In2Ga3AlSb6 [P3m1] by GGA-PBEsol → formation energy -0.07 eV per atom